First-principles data

| Crystal | Symmetry | Functional | Remark | E_onset (direct absorption, α = 1/μm) [eV] | Calculated E_onset − Eg [eV] | E_onset (direct absorption, α = 10/μm) [eV] | α at 589 nm (direct transitions only) [per μm] | Ideal solar cell efficiency for a 0.5 μm thick absorber with direct absorption only [%] |
|---|---|---|---|---|---|---|---|---|
| ZrSn(PO4)2 | C2/m | r²SCAN shifted to the HSE06 gap | - | 5.11 | 0.17 | 5.20 | 0.00 | 0.0 |
| monoclinic BaPa(PO4)2 | #15 | r²SCAN shifted to the HSE06 gap | - | 3.67 | 0.31 | 7.17 | 0.00 | 0.7 |
| monoclinic BaWF5 | #15 | r²SCAN+U shifted to the HSE06 gap | - | 4.75 | 1.69 | 8.22 | 0.00 | 0.0 |
| monoclinic Ba2TiS4 | #11 | r²SCAN+rVV10 shifted to the HSE06 gap | - | 3.42 | 0.12 | 3.61 | 0.00 | 1.7 |
| C21H17N | P-1 | r²SCAN+rVV10 shifted to the HSE06 gap | - | 3.52 | 0.68 | 4.18 | 0.00 | 2.0 |
| monoclinic Gd2(BO3)F3 | #14 | r²SCAN shifted to the HSE06 gap | - | 7.66 | 0.28 | 8.38 | 0.00 | 0.0 |
| orthorhombic Rb2NpO3 | #36 | r²SCAN shifted to the HSE06 gap | - | 3.06 | 0.43 | 3.23 | 0.00 | 3.1 |
| monoclinic Rb5GaBr6 | #12 | r²SCAN+rVV10 shifted to the HSE06 gap | - | 4.82 | 0.01 | 4.97 | 0.00 | 0.0 |
| triclinic C4H6O2S4 | #2 | r²SCAN+rVV10 shifted to the HSE06 gap | - | 4.75 | 0.16 | 4.88 | 0.00 | 0.0 |
| BaCa2Y6O12 | P-6 | r²SCAN shifted to the HSE06 gap | - | 5.21 | 0.62 | 6.33 | 0.00 | 0.0 |
| hexagonal Pu(BF4)3 | #176 | r²SCAN shifted to the HSE06 gap | - | 7.45 | 3.74 | 8.42 | 0.00 | 0.1 |
| monoclinic La2AgS4 | #14 | r²SCAN shifted to the HSE06 gap | - | 2.86 | 0.17 | 3.37 | 0.00 | 6.0 |
| rhombohedral Li2InNpO6 | #146 | r²SCAN shifted to the HSE06 gap | - | 2.95 | 0.11 | 3.93 | 0.00 | 4.8 |
| rhombohedral BaNi3V2O8(OH)2 | #166 | r²SCAN+U shifted to the HSE06 gap | - | 3.95 | 0.12 | 4.69 | 0.00 | 0.1 |
| tetragonal BaPm2PtO5 | #127 | r²SCAN shifted to the HSE06 gap | 4f levels left out | 3.98 | 0.15 | 4.30 | 0.00 | 0.0 |
| tetragonal SrCe2S4 | #122 | r²SCAN shifted to the HSE06 gap | - | 3.14 | 0.01 | 4.66 | 0.00 | 2.4 |
| CuMgO2 | I41/amd | r²SCAN shifted to the HSE06 gap | - | 3.93 | 0.27 | 3.96 | 0.00 | 0.1 |
| monoclinic CaZn2F6 | #12 | r²SCAN shifted to the HSE06 gap | - | 7.97 | 1.09 | 8.47 | 0.00 | 0.0 |
| rhombohedral Li3RhF6 | #148 | r²SCAN shifted to the HSE06 gap | - | 4.76 | 0.08 | 7.82 | 0.00 | 0.0 |
| monoclinic Tl2Fe(SO4)2·6H2O | #14 | r²SCAN+U shifted to the HSE06 gap | - | 5.60 | 1.72 | 6.23 | 0.00 | 0.0 |
| CsCeTa2O7 | P4/mmm | r²SCAN+U shifted to the HSE06 gap | - | 5.12 | 2.31 | 6.05 | 0.00 | 2.7 |
| ScAlCl6 | C2 | r²SCAN+rVV10 shifted to the HSE06 gap | - | 5.35 | 0.14 | 5.47 | 0.00 | 0.0 |
| PON | Cc | r²SCAN shifted to the HSE06 gap | - | 7.09 | 0.25 | 7.29 | 0.00 | 0.0 |
| EuCl3·6H2O | P2/c | r²SCAN+rVV10 shifted to the HSE06 gap | - | 3.09 | 0.04 | 3.19 | 0.00 | 3.5 |
| orthorhombic YBO3 (yttrium orthoborate) | #63 | r²SCAN shifted to the HSE06 gap | - | 7.32 | 0.24 | 7.78 | 0.00 | 0.0 |
| triclinic LaBN2 | #2 | r²SCAN shifted to the HSE06 gap | - | 3.49 | 0.24 | 3.85 | 0.00 | 1.2 |
| triclinic CsCd2VCl8 | #2 | r²SCAN+U+rVV10 shifted to the HSE06 gap | - | 3.01 | 0.11 | 5.24 | 0.00 | 2.8 |
| monoclinic CdSeO3 (cadmium selenite) | #14 | r²SCAN shifted to the HSE06 gap | - | 5.23 | 0.10 | 5.63 | 0.00 | 0.0 |
| NaCd2ScCl8 | P2/m | r²SCAN+rVV10 shifted to the HSE06 gap | - | 4.90 | 0.15 | 5.14 | 0.00 | 0.0 |
| GdYI6 | C2 | r²SCAN+rVV10 shifted to the HSE06 gap | - | 3.57 | 0.21 | 4.19 | 0.00 | 1.0 |
| monoclinic C10H12Co2N2O10 | #14 | r²SCAN+rVV10 shifted to the HSE06 gap | - | 3.52 | 0.03 | 3.62 | 0.00 | 1.1 |
| monoclinic Li3Ba2US6 | #12 | r²SCAN+rVV10 shifted to the HSE06 gap | - | 3.41 | 0.59 | 3.67 | 0.00 | 2.6 |